First-principles data

At the PET-OMat-S (machine-learned potential) level, trigonal Ge₃Sn in P-3m1, trigonal shows a ΔEf of 0.04 eV atom⁻¹. At the DFT (r2SCAN) level, rhombohedral YInSc₂N₄ in R3m, rhombohedral shows a ΔEf of -1.53 eV atom⁻¹. According to DFT (PBEsol), orthorhombic Al₂NP in Pmc2₁, orthorhombic has a ΔEf of -0.86 eV atom⁻¹. According to DFT (r2SCAN), monoclinic CdZnTe₂ in Cm, monoclinic has a ΔEf of -0.56 eV atom⁻¹. At the optPBE-vdW level, HfSc2Cu3Al6 in C2/m shows a ΔEf of -0.38 eV atom⁻¹. At the OFR2 level, SrAu2GaSn in Imm2 shows a ΔEf of -0.56 eV atom⁻¹. At the vdW-DF2 level, tetragonal PdHfSrAs₂ in I-4m2, tetragonal shows a ΔEf of -0.90 eV atom⁻¹. At the r2SCAN+SOC level, tetragonal Bi₄Sr₄Rb₃K in I4mm, tetragonal shows a ΔEf of -0.85 eV atom⁻¹. According to revTPSS, tetragonal In₄C₂SSe in I-4, tetragonal (remark: doubtful: it includes the strain energy of another functional's geometry) has a ΔEf of 0.18 eV atom⁻¹. According to r2SCAN+rVV10, rhombohedral SnZn₂SiO₆ in R3, rhombohedral has a ΔEf of -2.08 eV atom⁻¹. According to DFT (PBEsol), tetragonal Rh₂NbHf₃ in P4/mmm, tetragonal has a ΔEf of -0.57 eV atom⁻¹. According to DFT (PBEsol), monoclinic GaInAu₂Se₂Te₂ in C2, monoclinic has a ΔEf of -0.21 eV atom⁻¹. At the MACE-MPA-0 (machine-learned potential) level, monoclinic Cd₂Si₂P₃Sb in C2, monoclinic shows a ΔEf of -0.13 eV atom⁻¹. At the DFT (r2SCAN) level, tetragonal TaPO₅ in P4/nmm, tetragonal shows a ΔEf of -2.79 eV atom⁻¹. At the DFT (r2SCAN) level, Rb2ThAu2Se4 in C2/m shows a ΔEf of -1.22 eV atom⁻¹. At the DFT (r2SCAN) level, rhombohedral CuSrBaGe in R3m, rhombohedral shows a ΔEf of -0.41 eV atom⁻¹.